compound  system  method  remark  ionisation energy [eV]
PbTiCl3I3  atomically thin sheet  PW91  doubtful  6.09
As2Se3  atomically thin sheet  GGA-PBEsol  -  5.24